Computed values

Task: estimate the r2SCAN meta-GGA result for the Fe-Co compound FeCo₂ (Cmmm).
Answer: average Bader charge of Fe 0.19 e and average Bader charge of Co -0.10 e

Q: What does r2SCAN meta-GGA give for the Ca-Zn-In compound Ca₃Zn₂In (Cmmm)?
A: The average Bader charge of Ca is 1.30 e, the average Bader charge of Zn is -1.24 e and the average Bader charge of In is -1.41 e.